Crystal; Space group; Case; Functional; Remark; Result
bare Al(111); -; ordered monolayer of the phosphonic acid C11H26NO3P (R-PO(OH)2 → RPO3H* + ½ H2, R = 11-aminoundecyl), 3.63 molecules per nm², 1 per cell; BEEF-vdW on rev-vdW-DF2 geometries; "not checked against measurements; a thicker slab binds a little more weakly"; reaction energy per molecule (from the uncoated surface and the gas, negative if favourable) -2.97 eV
reaction MoCp(CO)2(NO)* → MoCp(CO)2* + NO* on Mo(110) precovered with 9.1 CO per nm²; -; slab cell with a surface area of 1.75 nm²; harmonic transition-state theory on RPBE//rev-vdW-DF2; "the barrier may be too high, as the path starts above the reactants' lowest state; the saddle has no imaginary mode on a rigid slab; a lower path, on which other bonds change too, may exist; any barrier to entering the layer is left out; may be too fast, as any rise to the separated fragments isn't counted"; log10 of the reaction probability per collision from the gas (300 °C, if the layer doesn't block it) -12.2
RuAl(110) at a terrace Cl density of 4.0 per nm²; -; etch step *RuCl3 + *Cl → RuCl4(g) (the Ru is an adatom, and takes Cl from the terrace), 1.00 nm² slab cell; RPBE//r2SCAN+rVV10; "not checked against measurements; a structure isn't fully relaxed; its electronic state is in doubt; r2SCAN+rVV10's magnetism here may be an artefact; the open-shell product is less sure"; "reaction energy (to the separated products) 3.29 eV; desorption energy of the gaseous product 3.73 eV"
O interstitial defect in the vicinity of the monoclinic HfO2(001)/a-SiO2 interface; -; 5.2 Å past interface 2 into the amorphous SiO2, for q = +1 bound to 1 O + 2 Si, for q = -2 bound to 2 Si; r²SCAN; "one site in one model; a metastable level in HSE06; the defect moves or rebonds away from this site; not converged with the cell's size; the same calculation in HSE06 missed its lab check"; transition level above valence band of monoclinic HfO2 (-1/-2) 1.14 eV
layered hexagonal (held flat) AlN with Mg on 16.7% of the cation sites and Zr on 16.7% of the cation sites; -; clamped to the wurtzite phase's (0001) plane at -2% biaxial strain, one quasi-random Al32Mg8Zr8N48 cell; DFT-LDA; not checked against measurements; "lattice constant a 3.162 Å; lattice constant c 4.578 Å"
gas-phase dissociative ionization e⁻ + SiI(OMe)3 → Si(OMe)3⁺ + I + 2 e⁻; -; -; CCSD(T)//ωB97X-D3(BJ); not checked against measurements; thermochemical threshold energy at 0 K 9.59 eV
amorphous InGaZnO4 quenched at 3 K/ps; -; "O atom (neighbours Ga at 2.00 Å (which has 5 O), Zn at 2.10 Å (4 O), In at 2.14 Å (5 O), In at 2.43 Å (6 O); 1.91 Å from the defect) at an O vacancy (charge +2; the missing O was bonded to 2 In and 2 Ga; nearest metals Ga at 2.0 Å, Ga at 2.3 Å, In at 2.5 Å, In at 2.5 Å and Ga at 3.0 Å)"; r2SCAN with a full core hole; "such values missed their lab check; a learned potential made the glass"; "shift of the onset of the O K-edge absorption (relative to the same atom without the defect) 0.04 eV; shift of the centroid of the O K-edge absorption (relative to the same atom without the defect) -0.03 eV"
magnesium aluminate spinel; Fd-3m; P on the Al site (P_Al), chemical potentials referenced to the elemental phases; HSE; not checked against measurements; "formation energy with Fermi level in mid gap 4.87 eV; most stable charge with Fermi level in mid gap 2 e; formation energy with Fermi level at valence band top (charge +2) -2.31 eV; formation energy with Fermi level at valence band top (charge 0) 7.04 eV"
bare C54-phase TiSi2(001); -; Zr atom (bonded to 4 N, and to Si of the surface) of intact adsorbed Zr(NMe2)4, adsorbed at a surface density of 0.64 × 10¹⁴ per cm²; RPBE ΔSCF on r2SCAN+rVV10 geometries; "its lab check passed, but had no case like this; the thin slab distorts; the surface is metastable, as it has a lower form; its calibration, in a metal, may not carry over; a bond of the surface opens; less sure for a transition metal in a compound"; core-level Zr 3d5/2 binding energy (from the Fermi level, calibrated to one measured line) 180.37 eV
low quartz (silica); -; Zr-Al pair (Zr_Si–Al_Si), energetically preferred configuration in each charge state; HSE; "the pair may not be bound; not checked against measurements"; "change in formation energy at a hydrostatic volume change of -1.5% (charge -1, Fermi level at the valence band top) 97 meV; change in formation energy at a hydrostatic volume change of +1.5% (charge -1, Fermi level at the valence band top) -95 meV; change in formation energy at -2% biaxial strain in the (001) plane (charge -1, Fermi level at the valence band top) 258 meV; change in formation energy at +2% biaxial strain in the (001) plane (charge -1, Fermi level at the valence band top) -255 meV; change in formation energy at -1% strain under uniaxial stress along [100] in the most favourable orientation (charge -1, Fermi level at the valence band top) 16 meV; change in formation energy at +1% strain under uniaxial stress along [100] in the most favourable orientation (charge -1, Fermi level at the valence band top) -102 meV"
Ga vacancy near the Al2O3/As-terminated In0.5Ga0.5As(001) interface; -; 8.3 Å from interface 1 toward the In0.5Ga0.5As bulk, top As-terminated (001) In0.5Ga0.5As/Al2O3 boundary, bonds to 4 As; r²SCAN; "one site in one model; one charge is only metastable; the defect moves or rebonds away from this site; not converged with the cell's size; the same calculation in HSE06 missed its lab check"; "transition level above valence band of In0.5Ga0.5As (+1/0) 0.61 eV; transition level above valence band of In0.5Ga0.5As (+1/-3) 0.32 eV"
monoclinic zirconia; P2_1/c; F-F pair (F_O–F_O), charge +1, spin 1/2, on the O site with 3 Zr at a mean 2.09 Å and the O site with 3 Zr at a mean 2.09 Å, about C1 symmetry, nucleus: Zr with 5 O at 2.11 to 2.20 Å and 2 F at 2.21 Å, with the most spin; HSE; "hardly checked against measurements for such a metal; much of the isotropic part may be the PAW potential's error; the isotropic part is numerically unsure by about 3 MHz; the orbital term is left out, and may be large; the isotropic part lacks core polarization"; isotropic ⁹¹Zr hyperfine coupling a 86.8 MHz